Calculated properties

transition-state theory on r2SCAN+rVV10 gives MoO2Cl2 adsorbed on a full inhibitor layer of aniline (bound by aniline + OH* → C6H6N* + H2O; 3.4 per nm²) on amorphous SiO2 with 4.1 OH per nm² (1.45 nm² cell, gas at 10 Pa) (remark: not checked against measurements; one patch of a glass that a learned potential made; the slab has a lower form; with estimated vibrations) a log10 θ$_{eq}$ of the intact molecule at 400 °C, neglecting reactions of -8.9.